Q: What does r²SCAN give for a Zn atom (with a share of the trapped electrons; neighbours O at 1.91 and 2.03 Å; nearest metal Ga at 2.50 Å; 1.75 Å from the defect) at an O vacancy (charge 0; the missing O was bonded to 1 Ga and 3 Zn; nearest metals Zn at 1.7 Å, Ga at 1.8 Å, Zn at 2.2 Å, Zn at 3.3 Å and Zn at 3.5 Å) in amorphous InGaZnO4 of low density (5.53 g/cm³) (remark: not checked against measurements; a learned potential made the glass; with the core hole its sign may differ)?
A: The Zn 1s XPS binding energy shift (initial-state approximation) referenced to the mean of all Zn sites in the defect-free film is 0.95 eV and the ΔE_B(Zn 1s, initial state) with respect to the same site in the defect-free cell is 0.51 eV.